Calculations on the (010) face of ReGaSi (No. 43) with r²SCAN+rVV10 yield a work function of 4.6 eV.
Calculations on the (10-12) face of ThRuZnH₂ (No. 194) with PBEsol yield a work function of 3.9 eV.
Calculations on the (11-22) surface of hP16-WB3 (P63/mmc) with r2SCAN yield a work function of 4.8 eV.
With r²SCAN+rVV10, we obtain for the (0001) face of LaO (No. 164) a work function of 3.5 eV.
Calculations on the (10-11) face of AlB2-type ZrB₂ with r2SCAN yield a work function of 4.1 eV. In the lab, ZrB2 (P6/mmm) shows a work function of 3.67 eV (extrapolated to 0 K; increases linearly with temperature, thermionic emission).
With LDA, we obtain for the (112) face of La₄Os (No. 141) a work function of 2.8 eV.
Calculations on the (113) surface of NdCuBi2 (P4/nmm) with r²SCAN+rVV10 yield a work function of 3.9 eV.
Calculations on the (131) surface of NaY2S3 (C2/m) with r2SCAN yield a work function of 2.4 eV.
Calculations on the (101) face of PrRu₂Si₂ (No. 70) with r2SCAN yield a work function of 4.0 eV.
Calculations on the (201) face of MgHfZr₄N₆ (No. 12) with r2SCAN yield a work function of 2.3 eV.
With r2SCAN, we obtain for the (0001) face of BaCuH (No. 194) a work function of 2.2 eV.
Calculations on the (110) face of Y₂PtSi₆ (No. 64) with r2SCAN yield a work function of 3.9 eV.
Calculations on the (100) face of Ti₂Pd₂Pt (No. 63) with r2SCAN yield a work function of 4.8 eV.
With r2SCAN, we obtain for the (102) face of NiCu₄Ge (No. 129) a work function of 4.5 eV.
With r2SCAN, we obtain for the (111) surface of PaNi (Cmcm) (no spin) a work function of 3.7 eV.
With r2SCAN, we obtain for the (112) face of TiPt₂Zn (No. 139) a work function of 4.5 eV.